Computed values

| compound | space group | case | method | remark | result |
|---|---|---|---|---|---|
| Ti2GdO5 | Pbam, orthorhombic | (101) surface, Ti termination above GdO2, pattern: 1 of 2 that end so | r2SCAN+U | - | moment within spheres of topmost atoms (Gd) 6.84 μB; moment within spheres of topmost atoms (Ti) 0.43 μB |
| Pt4Co | I4/mmm, tetragonal | (001) surface, Pt termination above Pt and Co | r²SCAN | - | moment within spheres of topmost atoms (Pt) 0.15 μB; moment within spheres of topmost atoms (Co) 2.25 μB |
| Co2TmB2C | I4/mmm, tetragonal | (101) surface, half a layer of Tm termination above Co | r²SCAN | 4f moments left out | moment within spheres of topmost atoms (Co) 1.42 μB |
| RhO2 (rhodium dioxide) | P4_2/mnm, tetragonal | (110) surface, O termination above Rh2O2 | r²SCAN | - | moment within spheres of topmost atoms (Rh) 0.20 μB |
| rutile-type cobalt(II) fluoride | - | (100) surface, F termination above Co | r2SCAN+U | - | moment within spheres of topmost atoms (Co) 2.58 μB |
| PbMgEu | Pnma, orthorhombic | (100) surface, Eu termination above Mg | r²SCAN | - | moment within spheres of topmost atoms (Eu) 6.96 μB |
| InCo2U2 | P4/mbm, tetragonal | (110) surface, half a layer of In termination above U | r²SCAN | - | moment within spheres of topmost atoms (U) 2.45 μB; moment within spheres of topmost atoms (Co) 0.82 μB |
| VLa3O6 | Cmc2_1, orthorhombic | (110) surface, O termination above La, O and V | r2SCAN+U | - | moment within spheres of topmost atoms (V) 1.41 μB |